DFT results

Crystal  Space group  Method  Plasma energy ħω_p [eV]  r.m.s. Fermi speed [×10⁵ m/s]  λ × ρ_0 [×10⁻¹⁶ Ω m²]  Minimum unscreened plasma frequency [eV]  Largest principal plasma frequency [eV]  ρλ product along the best axis [×10⁻¹⁶ Ω m²]
orthorhombic BaPtGa2  No. 63  r²SCAN  3.77  4.98  18.3  2.97  4.30  14.2
orthorhombic Y3Zn3Si2  No. 63  r²SCAN  2.84  3.89  25.0  2.17  3.74  15.0
rhombohedral BaSrPdGa  No. 160  r2SCAN+rVV10  3.34  4.19  20.1  2.82  3.57  18.1
Pd4Au5Zn2  P2/m  r²SCAN  6.23  9.26  12.0  5.79  6.84  9.71
tetragonal Mg3TiPd12  No. 123  r²SCAN  4.07  3.18  11.9  3.19  4.44  10.2
monoclinic PuFe2Si2  No. 12  r²SCAN  2.28  1.92  19.9  2.00  2.55  16.6
orthorhombic Sc2P  No. 62  r²SCAN  2.18  2.28  24.3  1.75  2.84  14.3
orthorhombic LaNi6Al6  No. 71  r²SCAN  3.50  3.42  15.0  2.68  4.72  9.49
tetragonal Zr4Si3Sb5  No. 115  r²SCAN  3.78  6.45  22.8  1.78  4.45  16.6
Chevrel-phase NdMo6S8  -  r²SCAN  1.43  1.91  47.7  1.08  1.95  24.8
orthorhombic Ba5Rh2Au2  No. 64  r²SCAN  1.58  2.08  44.4  1.44  1.72  38.7
tetragonal CaAu4Zn2  No. 139  r²SCAN  5.73  8.40  14.5  5.68  5.82  14.3
hexagonal Mn4ZnInC2  No. 187  r²SCAN  2.52  3.33  27.1  2.50  2.55  26.0
monoclinic FrV2Cl8  No. 12  r2SCAN+U+rVV10  0.53  0.68  124  0.24  0.71  74.0
tetragonal V5Zn2  No. 139  r²SCAN  3.13  3.00  15.9  1.38  3.71  11.4
orthorhombic SrCoPdAl5  No. 44  r²SCAN  4.37  5.37  14.4  3.55  5.11  10.8
trigonal YScNi2Ga2  No. 164  r²SCAN  4.35  4.42  12.1  4.30  4.43  10.2
tetragonal Y2IrPdC  No. 123  r²SCAN  4.87  6.78  14.6  3.72  6.59  8.51
tetragonal Co3Ga2Al  No. 123  r²SCAN  4.26  5.14  14.7  2.90  4.80  11.4
rhombohedral Sr2Au15Sb2  No. 166  r²SCAN  3.92  6.36  21.8  3.28  4.96  14.7
monoclinic Sr4Ag2Au5  No. 10  r²SCAN  3.90  6.96  24.3  3.57  4.37  20.0
monoclinic La6C2NF3  No. 12  r²SCAN  3.80  5.47  19.5  3.05  4.17  16.6
V2CoNi  P4/mmm  r²SCAN  5.32  3.82  6.96  4.71  5.60  6.08
MgHf8  I4/mmm  r²SCAN  2.52  2.89  24.2  2.20  2.67  22.3